Calculated properties

Crystal; Theory; Remark; Result
Au(001) in contact with LiF(001); r2SCAN+rVV10 with HSE06 band edges; -; barrier height ΦBn 7.01 eV
bcc Nb(111) contact to α-BaCu₂S₂(001); r2SCAN+rVV10 with HSE06 band edges; this method failed a lab check: a barrier's change between two metals on one substrate; "barrier height ΦBn 1.35 eV; barrier height ΦBp 0.678 eV"
rock-salt HoS(100) contact to tetragonal XeIF₇(001); r2SCAN+rVV10 with HSE06 band edges; "this method failed a lab check: a barrier's change between two metals on one substrate; 4f levels left out"; "barrier height ΦBn 0.968 eV; barrier height ΦBp 3.73 eV"
cubic TmMg(100) contact to hexagonal WS₂(0001); r2SCAN+rVV10 with HSE06 band edges; "this method failed a lab check: a barrier's change between two metals on one substrate; 4f levels left out"; "barrier height ΦBn 0.506 eV; barrier height ΦBp 0.998 eV"
trigonal Ta₂C(0001) contact to rhombohedral B₆As(01-12); r2SCAN+rVV10 with HSE06 band edges; this method failed a lab check: a barrier's change between two metals on one substrate; "barrier height ΦBn 1.03 eV; barrier height ΦBp 2.36 eV"
hcp Er(10-11) contact to hexagonal SrCuAs(0001), fit 2; r2SCAN+rVV10 with HSE06 band edges; "this method failed a lab check: a barrier's change between two metals on one substrate; 4f levels left out"; "barrier height ΦBn 0.716 eV; barrier height ΦBp -0.192 eV"
orthorhombic FeAl₆(001) contact to trigonal GeO₂(10-11); r2SCAN+rVV10 with HSE06 band edges; this method failed a lab check: a barrier's change between two metals on one substrate; "barrier height ΦBn 0.128 eV; barrier height ΦBp 5.30 eV"
hexagonal Ti(0001) contact to tetragonal BaCu₂O₂(100); r2SCAN+rVV10 with HSE06 band edges; this method failed a lab check: a barrier's change between two metals on one substrate; "barrier height ΦBn 0.403 eV; barrier height ΦBp 2.18 eV"
fcc Pt(100) contact to tetragonal Sr₃Ti₂O₇(001), fit 2; r2SCAN+rVV10 with HSE06 band edges; this method failed a lab check: a barrier's change between two metals on one substrate; "barrier height ΦBn 1.03 eV; barrier height ΦBp 2.42 eV"
bcc Na(110) contact to trigonal CaZn₂As₂(0001); r2SCAN+rVV10 with HSE06 band edges; this method failed a lab check: a barrier's change between two metals on one substrate; "barrier height ΦBn 0.488 eV; barrier height ΦBp 0.726 eV"
fcc Al(100) contact to rhombohedral LiCoO₂(10-14), fit 2; r2SCAN+rVV10 with HSE06 band edges; this method failed a lab check: a barrier's change between two metals on one substrate; "barrier height ΦBn 1.27 eV; barrier height ΦBp 2.98 eV"
TiSi on GaP(001); r2SCAN with HSE06 band edges; "this method failed a lab check: a barrier's change between two contacts on one III–V crystal; this method failed a lab check: a barrier's change between two nitrides or other such compounds on Si or Ge"; "barrier height ΦBn 1.07 eV; barrier height ΦBp 1.16 eV"
tetragonal FePd(101) contact to tetragonal GeO₂(101); r2SCAN+rVV10 with HSE06 band edges; this method failed a lab check: a barrier's change between two metals on one substrate; "barrier height ΦBn 0.990 eV; barrier height ΦBp 2.76 eV"
γ′-Cu₃Al(001) contact to hexagonal CdS(10-10); r2SCAN+rVV10 with HSE06 band edges; this method failed a lab check: a barrier's change between two metals on one substrate; "barrier height ΦBn 0.293 eV; barrier height ΦBp 1.90 eV"
body-centered tetragonal In(101) contact to γ-Bi₂MoO₆(110); r2SCAN+rVV10 with HSE06 band edges; this method failed a lab check: a barrier's change between two metals on one substrate; "barrier height ΦBn 0.109 eV; barrier height ΦBp 2.94 eV"
bcc Nb(110) contact to cubic LaAlO₃(110); r2SCAN+rVV10 with HSE06 band edges; this method failed a lab check: a barrier's change between two metals on one substrate; "barrier height ΦBn 0.575 eV; barrier height ΦBp 4.29 eV"